Computed values

crystal  case  method  remark  result
amorphous Ga-Zn-O with Ga:Zn = 1:2  O atom (bonded to 1 Ga and 2 Zn; 3.36 Å from the defect) at interstitial H (charge -1; as a hydroxyl; nearest metals Zn at 2.4 Å, Zn at 2.4 Å, Zn at 2.4 Å, Zn at 2.7 Å and Ga at 2.9 Å)  r2SCAN meta-GGA  such values missed their lab check; a learned potential made the glass; it may ionize in a larger cell; metals trap two of the electrons, and in HSE06 such forms are almost never as stable as charge +1; includes a lasting rearrangement of the glass  ¹⁷O quadrupole coupling constant (C_Q) 5.07 MHz; EFG tensor asymmetry 0.64
bilayer of α-In2Se3-type Al2Te3 (fourfold side up) on α-In2Se3-type Al2Te3 (fourfold side down) in AbBcA CaBbC stacking  sites lettered from the bottom, anions in capitals  optB86b-vdW  not checked against measurements; sensitive to the choice of valence shells  relative stacking energy, referenced to AbBcA BcAaB 17.09 meV per unit cell; vertical separation between the closest atomic planes of neighboring layers 3.442 angstrom